First-principles data

* HfO2/SiO2 on Si0.75Ge0.25(001) strained to Si, O atom (bonded to 3 Si at 1.77 to 1.89 Å; 2.3 Å from the defect's centre; 1.9 Å into the amorphous SiO2 from the Si0.75Ge0.25/SiO2 interface at the channel's upper face) at a Si dangling bond (backed by one Ge, one O and one Si) with added S (charge +1; at the Si0.75Ge0.25/SiO2 interface at the channel's upper face) in a stack: HSE06 ΔSCF (remark: atoms' shifts narrowly missed their lab check; one small model of the interface; the alloy is an ordered stand-in; the defect has rebonded away from its first site) ΔEB(O 1s) relative to the average inside the defect-free amorphous SiO2 on the upper channel surface 1.63 eV
* monoclinic HfO2(001) slab supported on non-crystalline SiO2, O atom (bonded to 4 Hf at 2.18 to 2.23 Å; 3.1 Å from the defect's centre; 2.6 Å into the monoclinic HfO2 from the interface) at an O vacancy (charge 0; 0.8 Å into the monoclinic HfO2 from the interface) in a stack: HSE06 ΔSCF (remark: atoms' shifts narrowly missed their lab check; one small model of the interface) O 1s binding energy shift with respect to the same atom without the defect 0.01 eV